Simulation summary

N₂H₄ on Ru(0001) with 5.9 preadsorbed O atoms per nm², lateral cell area: 1.02 nm² / rev-vdW-DF2 (remark: this method missed its lab check on clean surfaces) / binding energy to the surface (negative if bound): -1.72 eV / E_ads − E_ads(clean surface), positive if weaker: 0.01 eV